DFT results

GFN1-xTB (tight binding) run on 2H-NbS2, point defect Bi_S, 1 in 16 finished: density of states within about 0.4 eV of the Fermi energy = 0.886 states/eV per atom
r2SCAN run on NbIrCo2 (space group P4/mmm), Fe substituting for Co, 1 in 16 finished: density of states within about 0.4 eV of the Fermi energy = 0.679 states/eV per atom, electron spin polarization in an energy window around E_F = -56.48 %, largest on-site spin moment = 2.476 μB
HSE06 run on Zr3Nb2MoN6 (space group P-6m2) finished: density of states within about 0.4 eV of the Fermi energy = 0.328 states/eV per atom, G_H = 170.9 GPa, polycrystalline Young's modulus (Hill) = 432.1 GPa, C11 = 552.9 GPa, C12 = 200.8 GPa, C13 = 164.5 GPa
PBEsol run on ZrCd3 (space group Pm-3m), point defect C_i^×, 32-atom cell finished: density of states within about 0.4 eV of the Fermi energy = 0.638 states/eV per atom